First-principles data

formula & space group & case & theory & result \\
\hline
Rb2MnP2S6 & P21/c & at 300 K & r2SCAN+rVV10 & lattice thermal conductivity along the a axis 1.1 W/m·K; lattice thermal conductivity κ_l in the b direction 0.43 W/m·K; κ_L along c 0.62 W/m·K \\
BaCaSn & P4/nmm, #129 & temperature: 300 K & DFT (r2SCAN) & κ_L 2.1 W/m·K; lattice thermal conductivity κ_pure of isotopically pure material 2.2 W/m·K; lattice contribution to the thermal conductivity with 100 nm grains 1.6 W/m·K; lattice thermal diffusivity (D_lat) 2.0 mm²/s; heat capacity at constant volume (C_v) 1.04 MJ/(m³ K); C_v-weighted anharmonic phonon linewidth as % of frequency 1.9 \\
Ag3NbTe2Se2 & Cmm2 & at 300 K & r2SCAN+rVV10 & lattice thermal conductivity along the a axis 1.9 W/m·K; lattice thermal conductivity κ_l in the b direction 2.0 W/m·K; κ_L along c 2.0 W/m·K \\
ZnInAlS4 & I-4, #82 & temperature: 600 K & DFT (r2SCAN) & lattice thermal conductivity along the a axis 4.4 W/m·K; lattice thermal conductivity κ_l in the b direction 4.4 W/m·K; κ_L along c 5.0 W/m·K \\
RbGa3 & I-4m2, #119 & temperature: 300 K & DFT (r2SCAN) & lattice thermal conductivity along the a axis 1.4 W/m·K; lattice thermal conductivity κ_l in the b direction 1.4 W/m·K; κ_L along c 1.7 W/m·K \\
CaTaWO6 & P4_2nm, #102 & temperature: 600 K & r2SCAN+U & lattice thermal conductivity along the a axis 3.6 W/m·K; lattice thermal conductivity κ_l in the b direction 3.6 W/m·K; κ_L along c 3.0 W/m·K \\
BiScS3 & P21/m & at 300 K & r2SCAN+rVV10 & κ_L 3.0 W/m·K; lattice thermal conductivity κ_pure of isotopically pure material 3.0 W/m·K; lattice contribution to the thermal conductivity with 100 nm grains 2.0 W/m·K; lattice thermal diffusivity (D_lat) 2.0 mm²/s; heat capacity at constant volume (C_v) 1.52 MJ/(m³ K); C_v-weighted anharmonic phonon linewidth as % of frequency 2.3 \\
BaSrMnO4 & I4mm, #107 & temperature: 600 K & r2SCAN+U & κ_L 3.3 W/m·K; lattice thermal conductivity κ_pure of isotopically pure material 3.3 W/m·K; lattice contribution to the thermal conductivity with 100 nm grains 2.7 W/m·K; lattice thermal diffusivity (D_lat) 1.2 mm²/s; heat capacity at constant volume (C_v) 2.86 MJ/(m³ K); C_v-weighted anharmonic phonon linewidth as % of frequency 5.1 \\